With transition-state theory on HSE06-D3(BJ)//r2SCAN+rVV10, we obtain for the reaction Mo(NtBu)2(NMe2)* + H2 → MoH(NtBu)2* + HNMe2 on amorphous SiO2 with 4.1 OH per nm², carrying the product of O-H* + Mo(NtBu)2(NMe2)2 → O-Mo(NtBu)2(NMe2)* + HNMe2 (1.45 nm² cell, gas at 10 Pa) (remark: not checked against measurements; one patch of a glass that a learned potential made; the slab has a lower form) a Arrhenius activation energy of the reaction from the adsorbed state (250 °C) of 1.23 eV, a log10 of the rate constant of the reaction from the adsorbed state in s⁻¹ (250 °C) of -1.6, a log10 of the reverse rate constant in s⁻¹ (250 °C) of 1.5, a Arrhenius activation energy of desorption of the gaseous product (250 °C) of 0.80 eV, a log10 of the rate constant of desorption of the gaseous product in s⁻¹ (250 °C) of 9.7 and a log10 of the reaction probability per collision (250 °C) of -14.1.
With ωB97M-V/C-PCM//B3LYP-D4, we obtain for the aqueous cleavage of the Zn-O bond of Zn(OH)(H2O)2-OSn(OH)3 (a cluster model of an oxide of In, Ga, Zn or Sn, such as IGZO or ITO) by HF with H3O⁺ (with 3 extra waters treated explicitly, 1 mol L⁻¹ preassembled etchant, metal first coordinates the incoming group) (remark: this method missed its lab check; the metal has fewer neighbors than in many solids, so may react far more easily than its film; the metal may hold too few waters; ωB97M-V's barriers on metals are below measured ones; forms with a further bridge, which can be much lower, were left out) a Gibbs energy barrier at 25 °C (largest rise from the reactants or any minimum reached first) of 16.2 kJ/mol and a log10 of the Eyring rate per bond in s⁻¹ (25 °C, 1 mol/L of preassociated etchant) of 10.0.
Calculations on the reaction Hf(NMe2)4 → C8H23HfN4* + H* (by C-H scission; Hf(NMe2)4 = tetrakis(dimethylamido)hafnium) at a full inhibitor layer of bis(dimethylamino)dimethylsilane (bound by SiMe2(NMe2)2 → SiC4H12N* + C2H6N*; 1.3 per nm²) on bare C54-TiSi₂(001) slab (1.57 nm² periodic slab, gas held at 10 Pa) with transition-state theory on optB88-vdW//r2SCAN+rVV10 (remark: not checked against measurements; a product has no bond to the surface, and might desorb; the slab has a lower form; with estimated vibrations) yield a log10 of the reverse rate constant in s⁻¹ (250 °C) of 10.3.
Calculations on the gas-phase dissociation ZnH(tBu) → ZnH + tBu with r2SCAN-D4//ωB97X-D3(BJ) (remark: not checked against measurements) yield a bond dissociation energy at 0 K of 2.25 eV.
With r2SCAN+rVV10, we obtain for the etch step (*Si)3Si• + CH2F2(g) → (*Si)3SiF + CH2F(g) (the dangling bond taking F from CH2F2) on Si(111), with one F on each top Si atom (1.15 nm² cell) (remark: its electronic state is in doubt) a Si-F distance at the transition state (a bond that the reaction forms) of 1.80 Å, a F-C distance at the transition state (a bond that the reaction breaks) of 1.72 Å and a lower bound on the transition state's imaginary frequency of 661 cm-1.
Calculations on Cl on O's site in amorphous In-Zn oxide (In:Zn = 1:1) (at an O site originally bonded to In at 2.08 Å, In at 2.12 Å, In at 2.15 Å, Fermi level at the conduction band minimum, against ½Cl2 and ½O2) with HSE06 (relaxed in HSE06) (remark: a learned potential made the glass; not checked against measurements; one site in one model; may include the glass's own relaxation; includes a lasting rearrangement of the glass) yield a formation energy (charge +1) of 1.32 eV.
Calculations on Be on Si's site next to interstitial H in 4H-SiC (space group P63mc) (on the quasi-cubic site of Si, net spin 1 μB at charge 0 and 0 μB at charge -1, in a metastable form at charge -1) with DD-r2SCAN (remark: such values missed their lab check) yield a vertical emission energy if radiative (electron capture at charge 0) of 2.54 eV and a vertical photoionization energy (hole release from charge 0) of 0.96 eV.
With rev-vdW-DF2, we obtain for the elementary step Ti(cyclo[CCHCHCHCHCH])(C₆H₆)* → Ti(C₆H₆)* + cyclo[CCHCHCHCHCH]* over Al₃Ti(110) with Al termination a Ti-C distance in the transition state (breaking bond) of 3.03 Å, a magnitude of the transition state's imaginary frequency (rigid slab) of 75 cm-1, a net Bader charge on the adsorbate in the transition state of -0.34 e and a zero-point correction to the forward barrier of 0.00 eV.
With rev-vdW-DF2, we obtain for the reaction Ta(NH2)Cp(CO)* → Ta(NH2)(Cp)* + CO* on N-terminated ε-TaN(10-11) (remark: this method missed its lab check) an activation barrier from the adsorbed reactant of 1.66 eV.
Calculations on a C atom (bonded to 3 H and C; C-C 1.52 Å) of intact adsorbed Ru(EtCp)2 on bare Ir(111) (coverage 0.98 per nm²) with r2SCAN ΔSCF on r2SCAN+rVV10 geometries (remark: not checked against measurements; partly dissociated, with a bond stretched by over 18%; at best metastable, as a reacted form is lower; the hole is probably overscreened in this small cell) yield a core-level C 1s binding-energy shift (relative to C bonded to 3 H and C in gaseous Ru(EtCp)2, after adding the adsorbate-free surface's work function) of -0.07 eV and a final-state (screening) part of the C 1s shift (relative to C bonded to 3 H and C in gaseous Ru(EtCp)2, after adding the adsorbate-free surface's work function) of -1.59 eV.
Calculations on an H atom (neighbours Zn at 1.73 Å (which has 4 O), Zn at 1.76 Å (3 O); nearest O at 2.38 and 2.59 Å) at interstitial H (charge 0; as H on metal; nearest metals Zn at 1.7 Å, Zn at 1.8 Å, Ga at 2.6 Å, Ga at 3.3 Å and Zn at 3.3 Å) in amorphous InGaZnO4 of low density (5.53 g/cm³) with r2SCAN (remark: a learned potential made the glass; this form is never the stable one in HSE06) yield an isotropic ¹H hyperfine coupling of 603 MHz, a principal ¹H hyperfine value (smallest in size) of 601 MHz, a principal ¹H hyperfine value (middle in size) of 603 MHz and a principal ¹H hyperfine value (largest in size) of 604 MHz.
Calculations on the reaction Mn(TMEDA)* + 2 Cl* → Mn vacancy + MnCl2(TMEDA)(g) (TMEDA = tetramethylethylenediamine) at a top Mn atom (originally bonded to 5 Cl) on MnCl₂(101̄4) facet (cell area 1.58 nm²) with r2SCAN+rVV10 (remark: not checked against measurements) yield a desorption energy of the etch product of 2.36 eV.
Calculations on an interstitial oxygen impurity at the 31° asymmetrical (5̄ 3̄ 4)/(3̄ 2 1) boundary in CuAl₂ (θ phase) (number 63 of 88 candidate sites, most stable first, ranked by a machine-learned force field, solute areal density 0.91 nm⁻²) with RPBE (remark: not checked against measurements) yield a segregation energy from its most stable site in bulk CuAl2 (negative if bound) of 1.06 eV.
Calculations on a pair made of a Si substitutional on Hf and H at an interstitial site in HZO (space group Pc) (polar orthorhombic phase, Hf and Zr in alternate (001) planes, charge -1, C1 symmetry, local vibrational mode: the highest of 6, mainly a stretch of Si-H) with r2SCAN yield an anharmonic fundamental wavenumber (along this mode alone) of 2665 cm-1, an anharmonic first-overtone wavenumber of 5269 cm-1, an anharmonic fundamental wavenumber (with D in place of H) of 1928 cm-1, an anharmonic H/D wavenumber ratio of 1.382 and an anharmonic change of the wavenumber (from the harmonic one) of -2.2 %.
Calculations on a Sn substitutional on Dy in cubic dysprosia (site 8a, first coordination shell 6 × O, average site–O distance 2.28 Å) with DD-RSH-CAM yield a distance from the Sn atom to its nearest neighbour, O (charge +1) of 2.08 Å, a displacement of the Sn atom from the lattice site (charge +1) of 0.00 Å, a distance from the Sn atom to its nearest neighbour, O (charge -1) of 2.40 Å and a displacement of the Sn atom from the lattice site (charge -1) of 0.03 Å.
With ωB97M-V//ωB97X-D3(BJ), we obtain for gaseous MoHCl2 (name: dichlorohydridomolybdenum) a Mo 4d share of the orbital emptied by vertical ionization of 69 %, a Cl 3p share of the orbital emptied by vertical ionization of 28 % and a root-mean-square radius of the orbital emptied by vertical ionization of 1.6 Å.
Calculations on a Ga atom (bonded to 5 O; to 6 O without the defect; 3.96 Å from the defect) at an O vacancy holding one H (charge -1; as H on metal; the missing O was bonded to 2 In and 1 Ga; nearest metals Ga at 1.5 Å, In at 2.0 Å, In at 2.4 Å, Ga at 3.0 Å and Ga at 3.4 Å) in In-Ga-O in the amorphous phase (In:Ga at. ratio 1:2) with r2SCAN (remark: not checked against measurements; a learned potential made the glass; metals trap two of the electrons, and in HSE06 such forms are almost never as stable as charge +1; without the cell's charged background, about 0.2 eV higher per unit of positive charge; with the core hole its sign may differ) yield an initial-state Ga 1s binding-energy shift (relative to its element's mean in the defect-free film) of 0.39 eV and an initial-state Ga 1s binding-energy shift (relative to the same atom without the defect) of -0.17 eV.
With HSE06, we obtain for a missing Ga atom in zinc-blende gallium(III) arsenide (charge 0, spin 3/2, about C3v symmetry, nucleus: As with 4 Ga at 2.45 to 2.47 Å, 4.02 Å from the atom with the most spin, mean of 3 alike) (remark: the isotropic part lacks core polarization; in a test radical the isotropic part was over 25% off the all-electron value) a principal ⁷⁵As hyperfine value (smallest in size) of 5.83 MHz, a principal ⁷⁵As hyperfine value (middle in size) of 6.32 MHz and a principal ⁷⁵As hyperfine value (largest in size) of 22.0 MHz.
With harmonic transition-state theory on optB88-vdW//rev-vdW-DF2, we obtain for the surface reaction CH₃CC_ads → CH₂CC_ads + H_ads on single-crystal Cu(111) (remark: the same calculation in rev-vdW-DF2 missed its lab check on barriers) a log10 of the forward rate constant in s⁻¹ (200 °C) of -2.1, a log10 of the forward rate constant in s⁻¹ (300 °C) of 0.3, a log10 of the forward rate constant in s⁻¹ (400 °C) of 2.1 and a log10 of the backward rate constant in s⁻¹ (300 °C, per site at unit coverages) of 7.3.
Calculations on the surface dissociation step RhF₄* + * → RhF₃* + F* on Al/Rh-terminated RhAl(110) with optB88-vdW//rev-vdW-DF2 (remark: the same calculation in rev-vdW-DF2 missed its lab check; further bonds break past the saddle; the top lies below the separated reactants or products) yield an activation barrier from the adsorbed reactant of 0.39 eV.
With r2SCAN molecular dynamics, we obtain for the recoil ejection of Pd from the surface of pristine Pd(110) (single trajectory, 5.061 eV recoil of the topmost Pd atom along the outward surface normal, 7 Pd–Pd bonds to the substrate, cell area 0.86 nm², T = 0 K) a gain in potential energy (at 196.98 fs) of 4.46 eV and a gain in potential energy (at 250.98 fs) of 4.51 eV.
Calculations on the reaction IrCl(CO)3(g) + 3/2 SiH2Cl2(g) → IrSi(s) + 1/2 SiCl2(g) + 3 CO(g) + 3 HCl(g) with ωB97M-V with measured sublimation enthalpies and rev-vdW-DF2's formation energy of the solid (remark: this method missed its lab check) yield a reaction enthalpy at 298 K of 1.90 eV.
With B2GP-PLYP-D3(BJ)//ωB97X-D3(BJ), we obtain for the gas-phase dissociative electron attachment e⁻ + Zr(NMe2)(OH)3 → Zr(NMe2)(OH)2 + OH⁻ (remark: not checked against measurements) a thermochemical threshold energy at 0 K of 3.62 eV.
Calculations on the second intermediate in the aqueous oxidation of the In-P bond of InCl2(H2O)-PH2 (a cluster model of InP) by H2O2 (3 further explicit waters, etchant at 1 mol/L, multistep oxidation; at this point: with the bond whole and a new group other than water on the metal) with B3LYP-D4/C-PCM yield a In-P distance (bond to the leaving group) of 2.714 Å.